C2H2 adsorbed on Si(100)-(2×1) with one OH and one H per dimer, all OH on the same side of the row, molecular adsorption, coverage 0.85 nm⁻² by rev-vdW-DF2//r²SCAN+rVV10 (remark: not checked against measurements; at best metastable, as a reacted form is lower in r2SCAN+rVV10) => adsorption energy E_ads (negative = exothermic) -0.33 eV
CH3NCCH2* on Ru(10-11) by optB88-vdW//rev-vdW-DF2 (remark: the same calculation in rev-vdW-DF2 missed its lab check) => E_ads (negative if bound) -3.41 eV, ΔE_f (vs. CH4(g), NH3(g), H2(g)) 1.62 eV
O2* on Ir(111) by rev-vdW-DF2 (remark: this method missed its lab check) => E_ads (negative if bound) -1.59 eV, reaction energy of formation from gaseous H2O and gaseous H2 3.26 eV
Zr(NMe2)4 adsorbed on bare Rh(111), coverage 1.01 per nm², intact by vdW-DF2 (remark: the same calculation in r2SCAN+rVV10 missed its lab check) => adsorption energy E_ads (negative = exothermic) -2.15 eV
SiCl3F adsorbed on CsCl-type RuSi(110) with Ru/Si termination by optB88-vdW//rev-vdW-DF2 (remark: the same calculation in rev-vdW-DF2 missed its lab check) => E_ads (negative if bound) -0.49 eV, ΔE_f [HF(g)/SiH4(g)/HCl(g)/H2(g) reference] -4.26 eV
SiCl4 adsorbed on Co/Si-terminated CoSi(100) by rev-vdW-DF2 (remark: this method missed its lab check) => E_ads (negative if bound) -0.63 eV, ΔE_f (vs. HCl(g), SiH4(g), H2(g)) -3.79 eV
hexafluorobutadiene adsorbed on bare Ge(100), with buckled dimers (p(2×2)), molecular adsorption, coverage 0.78 nm⁻² by r²SCAN+rVV10 (remark: this method missed its lab check) => adsorption energy E_ads (negative = exothermic) -2.24 eV
HF on hydroxylated wz-ZnO(0001) with 5.6 nm⁻² bridging OH, molecular adsorption, coverage 0.92 nm⁻² by HSE06-D3//r²SCAN+rVV10 (remark: not checked against measurements; the slab has an unscreened polarization field; at best metastable, as a reacted form is lower in r2SCAN+rVV10) => adsorption energy E_ads (negative = exothermic) -0.46 eV
hydroxylated rutile SnO2(110) with 4.7 terminal OH and 4.7 bridging OH per nm², with Si2Cl6 adsorbed, molecular adsorption, coverage 0.78 nm⁻² by HSE06-D3//r²SCAN+rVV10 (remark: not checked against measurements; depends on the slab's thickness; at best metastable, as a reacted form is lower in r2SCAN+rVV10) => adsorption energy E_ads (negative = exothermic) -0.75 eV
SiH3(NMe2) adsorbed on amorphous SiO2 with 4.1 OH per nm², molecular adsorption, coverage 0.69 nm⁻² by RPA@PBEsol//r²SCAN+rVV10 (remark: not checked against measurements; one small patch, and a learned potential made the glass; the surface is metastable, as it has a lower form) => adsorption energy E_ads (negative = exothermic) -0.68 eV
HfCp2Me2 adsorbed on 4H-SiC(0001), with one OH on each top Si atom, molecular adsorption, coverage 1.02 nm⁻² by HSE06-D3//r²SCAN+rVV10 (remark: not checked against measurements; an idealized termination) => adsorption energy E_ads (negative = exothermic) -0.69 eV
benzaldehyde adsorbed on hydroxylated α-Al2O3(0001), with 15.3 bridging OH per nm², molecular adsorption, coverage 0.73 nm⁻² by r²SCAN+rVV10 (remark: not checked against measurements) => adsorption energy E_ads (negative = exothermic) -0.86 eV
isobutane adsorbed on bare Cu(111), molecular adsorption, coverage 1.14 nm⁻² by rev-vdW-DF2 (remark: the same calculation in r2SCAN+rVV10 missed its lab check) => adsorption energy E_ads (negative = exothermic) -0.39 eV
Co(CO)4* on Co(0001) by r²SCAN+rVV10//rev-vdW-DF2 (remark: the same calculation in rev-vdW-DF2 missed its lab check; a ligand is bound by another atom than usual; its magnetic state may differ from rev-vdW-DF2's) => E_ads (negative if bound) -3.48 eV, formation energy relative to Co(s), CH4(g), H2O(g) and H2(g) 6.35 eV
NMe3 adsorbed on hydroxylated monoclinic HfO2(-111), with 2.3 terminal OH and 2.3 bridging OH per nm², molecular adsorption, coverage 0.76 nm⁻² by HSE06-D3//r²SCAN+rVV10 (remark: not checked against measurements) => adsorption energy E_ads (negative = exothermic) -1.43 eV
OH/α-MoO3(010) adsorption system, bare surface, molecular adsorption, coverage 0.77 nm⁻² by ωB97M-V//r²SCAN+rVV10 (remark: not checked against measurements) => adsorption energy E_ads (negative = exothermic) -0.25 eV
CH2 adsorbed at the bare (-111) face of monoclinic ZrO2, molecular adsorption, coverage 0.75 nm⁻² by HSE06-D3//r²SCAN+rVV10 (remark: not checked against measurements) => adsorption energy E_ads (negative = exothermic) -3.23 eV
SiH3(NMe2) adsorbed on amorphous Si3N4 with 4.3 NH2 and 4.3 NH per nm², molecular adsorption, coverage 0.86 nm⁻² by RPBE-D3//r²SCAN+rVV10 (remark: not checked against measurements; one small patch, and a learned potential made the glass; the surface is metastable, as it has a lower form) => adsorption energy E_ads (negative = exothermic) -0.61 eV
SiCl4 on the bare GaAs(110) surface, molecular adsorption, coverage 0.74 nm⁻² by r²SCAN+rVV10 (remark: this method missed its lab check; at best metastable, as a reacted form is lower in r2SCAN+rVV10) => adsorption energy E_ads (negative = exothermic) -0.47 eV
SiF4 adsorbed on amorphous InGaZnO4 with 6.9 OH per nm², coverage 0.86 per nm², intact by HSE06-D3//r²SCAN+rVV10 (remark: not checked against measurements; one small patch, and a learned potential made the glass; the surface is metastable, as it has a lower form; a bond of the surface opens) => adsorption energy E_ads (negative = exothermic) -1.34 eV
CH3CHCHN(CH3)CH3 adsorbate on the aluminum-terminated (001) face of θ-CuAl2 by optB88-vdW//rev-vdW-DF2 (remark: the same calculation in rev-vdW-DF2 missed its lab check) => E_ads (negative if bound) -1.68 eV, ΔE_f (vs. CH4(g), NH3(g), H2(g)) 3.28 eV
Mo(110) with adsorbed cyclo-CH(CH3)CH2CH2CH2CH2CH2 by rev-vdW-DF2 (remark: this method missed its lab check) => E_ads (negative if bound) -0.75 eV, reaction energy of formation from gaseous CH4 and gaseous H2 3.60 eV
SiH3 on the bare TiN(100) surface, molecular adsorption, coverage 0.86 nm⁻² by vdW-DF2 (remark: the same calculation in r2SCAN+rVV10 missed its lab check) => adsorption energy E_ads (negative = exothermic) -1.83 eV
CF4 on unpassivated, bare W(110), molecular adsorption, coverage 0.88 nm⁻² by r²SCAN+rVV10 (remark: this method missed its lab check) => adsorption energy E_ads (negative = exothermic) -0.22 eV